Calculated properties

## amorphous SiO2 with 4.1 OH per nm², H2 adsorbed on a full inhibitor layer of dichlorodimethylsilane (bound by SiMe2Cl2 + H* → SiC2H6Cl* + HCl; 2.8 per nm²), 1.45 nm² cell
transition-state theory on optB88-vdW//r2SCAN+rVV10 results
remark: r2SCAN+rVV10 missed its lab check on layers' densities and losses; one patch of a glass that a learned potential made; the slab has a lower form
Arrhenius activation energy Ea,des for desorption of the intact molecule, T = 250 °C: 0.01 eV
lg(k_des/s⁻¹), molecular desorption, T = 150 °C: 12.4
lg(k_des/s⁻¹), molecular desorption, T = 250 °C: 12.5
lg(k_des/s⁻¹), molecular desorption, T = 350 °C: 12.5
lg(k_des/s⁻¹), molecular desorption, T = 450 °C: 12.5

## clean Mo(110) surface, reaction [C4H9S]* + ZnEt2 → Et* + [C4H9S]ZnEt* (ZnEt2 = diethylzinc) at a full inhibitor layer of butanethiol (bound by BuSH → C4H9S* + ½ H2; 5.9 per nm²), less one molecule per cell,, 1.54 nm² cell
optB88-vdW//r2SCAN+rVV10 results
remark: not checked against measurements; from a constrained structure, not a true saddle; the top may be a constrained point on the way into the layer
ΔE‡ relative to the separated reactants: -0.05 eV

## hydroxylated rutile SnO2(110), with 4.7 terminal OH and 4.7 bridging OH per nm², reaction Ru(tmm)(CO)3 → Ru(tmm)(CO)2* + CO (Ru(tmm)(CO)3 = tricarbonyl(trimethylenemethane)ruthenium) at a full inhibitor layer of (dimethylamino)trimethylsilane (bound by SiMe3(NMe2) + H* → SiC3H9* + C2H7N; 2.3 per nm²), less one molecule per cell,, 1.29 nm² cell, gas at 10 Pa
transition-state theory on HSE06-D3(BJ)//r2SCAN+rVV10 results
remark: not checked against measurements; an unconfirmed saddle; sensitive to the slab's thickness; with estimated vibrations
log10(r_net / s⁻¹) per site at 150 °C, competing reactions neglected: -13.5
log10(r_net / s⁻¹) per site at 250 °C, competing reactions neglected: -10.9
log10(r_net / s⁻¹) per site at 350 °C, competing reactions neglected: -9.1

## clean Cu(111) surface, reaction [C6H5N]H* + Al(iBu)3 → [C6H5N]Al(iBu)2* + isobutane (Al(iBu)3 = triisobutylaluminium) at a full inhibitor layer of aniline (bound by aniline → C6H6N* + ½ H2; 5.4 per nm²), less one molecule per cell,, 1.48 nm² cell
r2SCAN+rVV10 results
remark: not checked against measurements; a lower path may exist; from a constrained structure, not a true saddle
ΔE‡ relative to the separated reactants: 2.43 eV
energy barrier with respect to the adsorbed state: 3.09 eV

## disordered RuO2 layer on Ru(0001), with 3.8 OH per nm² (a model of ruthenium's native oxide), carrying the product of MoCl5 → MoCl4* + Cl*, reaction MoCl4* + H2 → MoHCl3* + HCl, 1.57 nm² cell
r2SCAN+rVV10 results
remark: not checked against measurements; a lower path may exist; a structure isn't fully relaxed; its electronic state is in doubt; one patch of a glass that a learned potential made; the precursor's own reaction is doubtful
energy barrier with respect to the adsorbed state: 1.10 eV
ΔE‡ relative to the separated reactants: 1.04 eV

## non-crystalline HfO2 with 6.7 surface OH groups per square nanometer, reaction [C8H17S]* + Hf(NMe2)4 → NMe2* + [C8H17S]Hf(NMe2)3 (Hf(NMe2)4 = tetrakis(dimethylamido)hafnium) at a full inhibitor layer of 1-octanethiol (bound by OctSH + OH* → C8H17S* + H2O; 4.2 per nm²), 1.19 nm² cell, gas at 10 Pa
transition-state theory on rev-vdW-DF2//r2SCAN+rVV10 results
remark: not checked against measurements; a higher saddle may lie on the way; from a constrained structure, not a true saddle; one patch of a glass that a learned potential made; with estimated vibrations
Arrhenius activation energy Ea with the adsorbed state as initial state, T = 250 °C: 3.16 eV
decadic logarithm of the rate coefficient in s⁻¹ for reaction out of the adsorbed state at 250 °C: -23.0
log10 of the reverse rate constant in s⁻¹ at 250 °C: 12.9
log10 of the reactive sticking coefficient at 250 °C: -37.6

## H-terminated 4H-SiC(0001) (one H per surface Si atom), reaction Ru(dmbd)(CO)3 → Ru(dmbd)(CO)2* + CO (Ru(dmbd)(CO)3 = tricarbonyl(2,3-dimethylbutadiene)ruthenium), 0.98 nm² cell, gas at 10 Pa
transition-state theory on rev-vdW-DF2//r2SCAN+rVV10 results
remark: this method missed its lab check on sticking probabilities; on the hexagonally stacked one of this polytype's two terraces
Arrhenius activation energy Ea with the adsorbed state as initial state, T = 250 °C: 1.71 eV
decadic logarithm of the rate coefficient in s⁻¹ for reaction out of the adsorbed state at 250 °C: -2.9
log10 of the reverse rate constant in s⁻¹ at 250 °C: 9.9
log10 of the reactive sticking coefficient at 250 °C: -17.5

## TiN(111), with a full layer of F in the places of the next N, tetrakis(ethylmethylamido)hafnium adsorbed, 0.93 nm² cell
transition-state theory on rev-vdW-DF2//r2SCAN+rVV10 results
remark: not checked against measurements; crowded by its periodic images
Arrhenius activation energy Ea,des for desorption of the intact molecule, T = 250 °C: 0.73 eV
lg(k_des/s⁻¹), molecular desorption, T = 150 °C: 10.7
lg(k_des/s⁻¹), molecular desorption, T = 250 °C: 12.4

## bare Ru(0001), reaction HfCp(NMe2)3 → Hf(C5H5)(NMe2)2* + NMe2* (HfCp(NMe2)3 = (cyclopentadienyl)tris(dimethylamido)hafnium) at a full inhibitor layer of octylphosphonic acid (bound by OctPO3H2 → PC8H18O3* + ½ H2; 5.7 per nm²), less one molecule per cell,, 1.57 nm² cell
r2SCAN+rVV10 results
remark: not checked against measurements; a surface atom is drawn up, over an unknown barrier; from a constrained structure, not a true saddle; the reference layer relaxed to a lower form
ΔE‡ relative to the separated reactants: 7.47 eV
energy barrier with respect to the adsorbed state: 8.21 eV
transition-state energy difference between the inhibited and uninhibited surfaces (inhibited − uninhibited, each at its best site): 9.96 eV

## Pt(111) (clean) vs. a-SiO2 (4.1 OH nm⁻²), initial uptake of MoOCl4 with no inhibitor, precursor at 10 Pa
transition-state theory on optB88-vdW//r2SCAN+rVV10 (no better than guessing on published processes) results
remark: r2SCAN+rVV10 missed its lab check on sticking probabilities; first steps on ideal surfaces, not a film's selectivity; one patch of a glass that a learned potential made; the slab has a lower form; this approach missed its lab check on selectivity; uptake on Pt(111) may be too high
lg of the substrate-to-substrate uptake rate ratio, Pt(111) divided by SiO2, T = 250 °C: 1.1

## Mo native oxide, modeled as a-MoO3 with 4.1 OH/nm², reaction O-H* + MoCl5 → O-MoCl4* + HCl at a full inhibitor layer of pyridine (bound by pyridine → C5H4N* + H*; 2.0 per nm²), 1.46 nm² cell
HSE06-D3(BJ)//r2SCAN+rVV10 results
remark: not checked against measurements; a structure isn't fully relaxed; one patch of a glass that a learned potential made
reaction energy including product desorption, relative to the separated reactants: -1.40 eV

## AlN(0001), with NH2 on three in four of the top Al atoms and NH3 on the rest, carrying the product of N-H* + Ru(dmpd)2 → N-Ru(dmpd)* + Hdmpd, reaction Ru(dmpd)* + H2 → RuH* + Hdmpd, 1.00 nm² cell, gas at 10 Pa
transition-state theory on r2SCAN+rVV10 results
remark: not checked against measurements; a structure isn't fully relaxed; the polar slab has an unscreened field; the precursor's own reaction is doubtful; the product can fall back, so it assumes a further step that takes 1 s; the reference surface relaxed to a lower form; the saddle may be that of another motion
log10(r_net / s⁻¹) per site at 150 °C, competing reactions neglected: -16.1
log10(r_net / s⁻¹) per site at 250 °C, competing reactions neglected: -14.8
log10(r_net / s⁻¹) per site at 350 °C, competing reactions neglected: -14.0
log10(r_net / s⁻¹) per site at 450 °C, competing reactions neglected: -12.5

## OH-covered wurtzite CoO(0001) (5.7 bridging OH/nm²) as a model for the native oxide on Co, reaction Ru(tmm)(CO)3 → C7H5O3Ru* + H* (by C-H scission, and then H2O leaves to the gas; Ru(tmm)(CO)3 = tricarbonyl(trimethylenemethane)ruthenium) at a full inhibitor layer of 3-hexyne (bound by hexyne + H* → C6H11*; 2.8 per nm²), 1.40 nm² cell, gas at 10 Pa
transition-state theory on rev-vdW-DF2//r2SCAN+rVV10 results
remark: not checked against measurements; an unconfirmed saddle; this method nearly closes the oxide's gap; with estimated vibrations
Arrhenius activation energy Ea with the adsorbed state as initial state, T = 250 °C: 2.53 eV
decadic logarithm of the rate coefficient in s⁻¹ for reaction out of the adsorbed state at 250 °C: -11.4
log10 of the reverse rate constant in s⁻¹ at 250 °C: 11.8
log10 of the reactive sticking coefficient at 250 °C: -31.1

## clean W(110) surface, reaction Hf(NMe2)4 → C8H23HfN4* + H* (by C-H scission; Hf(NMe2)4 = tetrakis(dimethylamido)hafnium) at a full inhibitor layer of pinacolborane (bound by HBpin → BC6H12O2* + ½ H2; 2.7 per nm²), less one molecule per cell,, 1.48 nm² cell, gas at 10 Pa
transition-state theory on r2SCAN+rVV10 results
remark: not checked against measurements; with estimated vibrations
Arrhenius activation energy Ea with the adsorbed state as initial state, T = 250 °C: 0.44 eV
lg(A/s⁻¹) for the forward reaction of the adsorbed reactant, T = 250 °C: 8.5
decadic logarithm of the rate coefficient in s⁻¹ for reaction out of the adsorbed state at 250 °C: 4.3
log10 of the reactive sticking coefficient at 250 °C: -4.6

## hydroxylated (0001) face of hexagonal La2O3 at an areal OH density of 10.0 nm⁻², tricarbonyl(trimethylenemethane)ruthenium adsorbed on a full inhibitor layer of aniline (bound by aniline + OH* → C6H6N* + H2O; 3.3 per nm²), 1.20 nm² cell
transition-state theory on HSE06-D3(BJ)//r2SCAN+rVV10 results
remark: not checked against measurements; the slab has a lower form; the surface has many forms, and lower ones may exist; with estimated vibrations
Arrhenius activation energy Ea,des for desorption of the intact molecule, T = 250 °C: 0.62 eV
lg(k_des/s⁻¹), molecular desorption, T = 150 °C: 10.1
lg(k_des/s⁻¹), molecular desorption, T = 250 °C: 11.6
lg(k_des/s⁻¹), molecular desorption, T = 350 °C: 12.5

## bare W-terminated WC(0001), tetrakis(dimethylamido)hafnium adsorbed on a full inhibitor layer of aniline (bound by aniline → C6H6N* + ½ H2; 3.4 per nm²), less one molecule per cell,, 0.88 nm² cell
rev-vdW-DF2//r2SCAN+rVV10 results
remark: not checked against measurements; crowded by its periodic images; the layer has a lower form
molecular adsorption energy (negative if bound): -1.02 eV

## Cu(110) (bare) versus SiOCH, represented by methylated amorphous SiO2 with 2.8 Si–CH3 and 1.4 OH per nm², initial uptake of bis(ethylcyclopentadienyl)ruthenium with no inhibitor, precursor at 10 Pa
transition-state theory on rev-vdW-DF2//r2SCAN+rVV10 (no better than guessing on published processes) results
remark: this method missed its lab check on sticking probabilities; first steps on ideal surfaces, not a film's selectivity; one patch of a glass that a learned potential made; the slab may have a lower form; this approach missed its lab check on selectivity; uptake on Cu(110) may be too high; uptake on SiOCH may be too high
lg of the substrate-to-substrate uptake rate ratio, Cu(110) divided by SiOCH, T = 250 °C: 13.6
lg of the substrate-to-substrate uptake rate ratio, Cu(110) divided by SiOCH, T = 350 °C: 10.8

## amorphous Si3N4 with 4.3 NH2 and 4.3 NH per nm², reaction N-H* + Mn(iPr-amd)2 → N-Mn(iPr-amd)* + HiPr-amd (Mn(iPr-amd)2 = bis(N,N'-diisopropylacetamidinato)manganese), 2.33 nm² cell
HSE06-D3(BJ)//r2SCAN+rVV10 results
remark: r2SCAN+rVV10 missed its lab check on barriers; a higher saddle may lie on the way; its edge-sharing tetrahedra may be unusually reactive; one patch of a glass that a learned potential made; the slab has a lower form
ΔE‡ relative to the separated reactants: -1.30 eV

## clean distorted cubic-phase TaN(100), reaction Hacac → C5H8O2* (in which its C bonds to the surface's N; Hacac = acetylacetone (enol)), 1.54 nm² cell
r2SCAN+rVV10 results
remark: this method missed its lab check on barriers; a structure isn't fully relaxed; the ideal slab's distortion is peculiar to this cell
energy barrier with respect to the adsorbed state: 1.88 eV
ΔE‡ relative to the separated reactants: -1.60 eV

## amorphous Si2N2O surface terminated with 1.7 NH2, 3.4 OH and 3.4 NH groups per nm², bis(ethylcyclopentadienyl)ruthenium adsorbed on a full inhibitor layer of (dimethylamino)trimethylsilane (bound by SiMe3(NMe2) + H* → SiC3H9* + C2H7N; 2.5 per nm²), less one molecule per cell,, 1.18 nm² cell
transition-state theory on HSE06-D3(BJ)//r2SCAN+rVV10 results
remark: not checked against measurements; one patch of a glass that a learned potential made; the slab has a lower form; with estimated vibrations
Arrhenius activation energy Ea,des for desorption of the intact molecule, T = 250 °C: 0.70 eV
lg(k_des/s⁻¹), molecular desorption, T = 150 °C: 9.9
lg(k_des/s⁻¹), molecular desorption, T = 250 °C: 11.5
lg(k_des/s⁻¹), molecular desorption, T = 350 °C: 12.6

## bare (100) face of TiC, reaction Hf(NMe2)4 → Hf(NMe2)3* + NMe2* (Hf(NMe2)4 = tetrakis(dimethylamido)hafnium), 1.21 nm² cell
r2SCAN+rVV10 results
remark: this method missed its lab check on barriers; crowded by its periodic images
energy barrier with respect to the adsorbed state: 1.18 eV
ΔE‡ relative to the separated reactants: -1.48 eV

## bare Rh(111), reaction MoCl5 → MoCl4* + Cl* at a full inhibitor layer of butanethiol (bound by BuSH → C4H9S* + ½ H2; 7.0 per nm²), less one molecule per cell,, 0.99 nm² cell
optB88-vdW//r2SCAN+rVV10 results
remark: not checked against measurements; includes a rearrangement of the surface; its electronic state is in doubt; r2SCAN+rVV10's magnetism here may be an artefact; the inhibitors move aside, over an unknown barrier; the reference layer relaxed to a lower form
energy of the adsorbed products relative to the separated reactants: -1.15 eV

## hydroxylated m-ZrO2(-111) with 4.5 bridging OH/nm², reaction Mo(cht)(CO)3 → Mo(cht)(CO)2* + CO (Mo(cht)(CO)3 = tricarbonyl(cycloheptatriene)molybdenum), 1.33 nm² cell, gas at 10 Pa
transition-state theory on r2SCAN+rVV10 results
remark: this method missed its lab check on sticking probabilities; a lower, reacted state exists; includes a rearrangement of the surface; the saddle may be that of another motion; with estimated vibrations
Arrhenius activation energy Ea with the adsorbed state as initial state, T = 250 °C: 1.92 eV
lg(A/s⁻¹) for the forward reaction of the adsorbed reactant, T = 250 °C: 12.7
decadic logarithm of the rate coefficient in s⁻¹ for reaction out of the adsorbed state at 250 °C: -5.8

## bare Ir(111), reaction Hf(NMe2)4 → C8H23HfN4* + H* (by C-H scission; Hf(NMe2)4 = tetrakis(dimethylamido)hafnium) at a full inhibitor layer of (dimethylamino)trimethylsilane (bound by SiMe3(NMe2) → SiC5H14N* + ½ H2; 1.9 per nm²), less one molecule per cell,, 1.59 nm² cell
optB88-vdW//r2SCAN+rVV10 results
remark: not checked against measurements
ΔE‡ relative to the separated reactants: -1.67 eV
energy barrier with respect to the adsorbed state: 0.92 eV
transition-state energy difference between the inhibited and uninhibited surfaces (inhibited − uninhibited, each at its best site): 0.83 eV
energy of the adsorbed products relative to the separated reactants: -2.28 eV